Calculated properties

We ran r2SCAN on BaSm2ZnO5 [Pnma] and found that its oxygen 2p occupation number per atom is 5.1 and its mean energy of the filled oxygen 2p states measured from the valence band edge is -1.95 eV.

When KGaPaBr6 [P-31c] is calculated with r2SCAN+rVV10, the protactinium 5f occupation number per atom is 1.8, the mean energy of the filled protactinium 5f states measured from the valence band edge is -1.26 eV, the bromine 4p occupation number per atom is 5.3 and the mean energy of the filled bromine 4p states measured from the valence band edge is -3.43 eV.

When Bi<sub>5</sub>Ca<sub>2</sub>In [No. 65] is calculated with r2SCAN+rVV10, the indium 5s occupation number per atom is 1.5, the mean energy of the filled indium 5s states measured from the Fermi level is -4.96 eV, the indium 5p occupation number per atom is 1.9, the bismuth 6s occupation number per atom is 1.9, the mean energy of the filled bismuth 6s states measured from the Fermi level is -10.96 eV and the bismuth 6p occupation number per atom is 3.5.

We ran r2SCAN on Au<sub>2</sub>Dy<sub>2</sub>In [No. 127] and found that its indium 5p occupation number per atom is 2.4 and its mean energy of the filled indium 5p states measured from the Fermi level is -2.31 eV.

We ran r2SCAN+rVV10 on C<sub>3</sub>H<sub>7</sub>MgNO<sub>7</sub> [No. 19] and found that its oxygen 2p occupation number per atom is 4.8 and its mean energy of the filled oxygen 2p states measured from the valence band edge is -2.91 eV.

We ran r2SCAN on Ir<sub>3</sub>SnSr<sub>2</sub> [No. 166] and found that its iridium 5d occupation number per atom is 8.3, its mean energy of the filled iridium 5d states measured from the Fermi level is -2.12 eV, its tin 5s occupation number per atom is 1.4, its mean energy of the filled tin 5s states measured from the Fermi level is -8.25 eV, its tin 5p occupation number per atom is 3.0 and its mean energy of the filled tin 5p states measured from the Fermi level is -3.52 eV.

When Ba<sub>2</sub>K<sub>4</sub>P<sub>4</sub>Sn [No. 9] is calculated with r2SCAN+rVV10, the tin 5p occupation number per atom is 2.5, the phosphorus 3p occupation number per atom is 4.6 and the mean energy of the filled phosphorus 3p states measured from the valence band edge is -0.94 eV.

We ran r2SCAN on Rb2NaCo(CN)6 [P21/c] and found that its rubidium 4p occupation number per atom is 6.0, its mean energy of the filled rubidium 4p states measured from the valence band edge is -8.51 eV, its cobalt 3d occupation number per atom is 7.6, its mean energy of the filled cobalt 3d states measured from the valence band edge is -1.53 eV, its carbon 2p occupation number per atom is 2.5 and its mean energy of the filled carbon 2p states measured from the valence band edge is -2.73 eV.

When GeNa<sub>2</sub>S<sub>3</sub> [No. 14] is calculated with r2SCAN, the germanium 4s occupation number per atom is 1.2, the mean energy of the filled germanium 4s states measured from the valence band edge is -9.71 eV, the germanium 4p occupation number per atom is 2.2, the sulfur 3p occupation number per atom is 4.8 and the mean energy of the filled sulfur 3p states measured from the valence band edge is -1.64 eV.

We ran r2SCAN+rVV10 on AtSe<sub>4</sub>Ta [No. 2] and found that its tantalum 5d occupation number per atom is 3.8, its selenium 4p occupation number per atom is 4.1, its mean energy of the filled selenium 4p states measured from the Fermi level is -2.98 eV, its astatine 6p occupation number per atom is 5.2 and its mean energy of the filled astatine 6p states measured from the Fermi level is -1.11 eV.

When Sc6NbAl3 [P21/m] is calculated with r2SCAN, the scandium 3d occupation number per atom is 1.9, the mean energy of the filled scandium 3d states measured from the Fermi level is -1.28 eV, the niobium 4d occupation number per atom is 4.4, the mean energy of the filled niobium 4d states measured from the Fermi level is -1.41 eV, the aluminum 3p occupation number per atom is 2.6 and the mean energy of the filled aluminum 3p states measured from the Fermi level is -2.14 eV.

When CoHf<sub>6</sub>Sn<sub>2</sub> [No. 189] is calculated with r2SCAN, the hafnium 5d occupation number per atom is 3.1, the mean energy of the filled hafnium 5d states measured from the Fermi level is -1.78 eV, the cobalt 3d occupation number per atom is 7.9, the mean energy of the filled cobalt 3d states measured from the Fermi level is -2.12 eV, the tin 5s occupation number per atom is 1.3 and the mean energy of the filled tin 5s states measured from the Fermi level is -8.13 eV.